beta-As2Mg3, temperature: 300
functional: Boltzmann equation in PET-MAD, on a structure that the potential relaxed and DFT didn't
relative coherence contribution to the lattice thermal conductivity at room temperature (BTE, machine-learned potential): 7.48 %
fraction of the scattering of heat-carrying phonons arising from four-phonon (4ph) processes at room temperature in a Boltzmann transport calculation with a machine learning interatomic potential (MLIP): 12.4 %
phonon mean free path at 50% cumulative lattice thermal conductivity at room temperature (BTE, machine-learning potential): 10.9 nm
BTE-calculated a-axis lattice thermal conductivity κL at room temperature using a machine learning potential (MLP): 2.38 W m⁻¹ K⁻¹
b-axis lattice thermal conductivity at room temperature (machine-learned interatomic potential, phonon BTE): 2.38 W m⁻¹ K⁻¹
c-axis lattice thermal conductivity at room temperature from the Boltzmann transport equation with a machine-learned potential: 2.46 W m⁻¹ K⁻¹

AgCu2Sc3Se6 in P31m, temperature: 300
functional: Boltzmann equation in PET-MAD, on a structure that the potential relaxed and DFT didn't
relative coherence contribution to the lattice thermal conductivity at room temperature (BTE, machine-learned potential): 23.00 %
fraction of the scattering of heat-carrying phonons arising from four-phonon (4ph) processes at room temperature in a Boltzmann transport calculation with a machine learning interatomic potential (MLIP): 10.0 %
phonon mean free path at 50% cumulative lattice thermal conductivity at room temperature (BTE, machine-learning potential): 19.6 nm
BTE-calculated a-axis lattice thermal conductivity κL at room temperature using a machine learning potential (MLP): 1.16 W m⁻¹ K⁻¹
b-axis lattice thermal conductivity at room temperature (machine-learned interatomic potential, phonon BTE): 1.16 W m⁻¹ K⁻¹
c-axis lattice thermal conductivity at room temperature from the Boltzmann transport equation with a machine-learned potential: 0.78 W m⁻¹ K⁻¹